## La2Si2O7 (C2/m), F substituting for O (site 1 of 3), 1 in 21
r²SCAN+D3(BJ)-ATM results
M_tot per cell: 1 μB
max. atomic spin moment m_s: 0.126 μB

## monoclinic intermetallic La4Pd4Zn3Sn (Pm)
DFT-PBEsol results
density of states within about 0.4 eV of the Fermi energy: 0.560 states/eV per atom
Hill-averaged shear modulus G_H: 23.02 GPa
Young's modulus E in the Hill approximation: 63.36 GPa
highest zone-center phonon frequency of the computed cell: 168.8 1/cm
excess enthalpy over a mechanical mixture of Pnma LaPdZn and Pnma LaPdSn: 4.688 meV/atom
Poisson's ratio from the Hill-averaged bulk and shear moduli: 0.376

## monoclinic lanthanum platinum silicide (La3Pt2Si4) (C2/m), neutral La monovacancy (site 1 of 2), 27 atoms per supercell
DFT-HSE06 results
density of states within about 0.4 eV of the Fermi energy: 0.441 states/eV per atom

## tetragonal intermetallic CoPtNi2Al2 (P4mm)
PET-OMat-S (machine-learned potential) results
min. optical phonon freq. at Γ (imag. as negative): 104.1 1/cm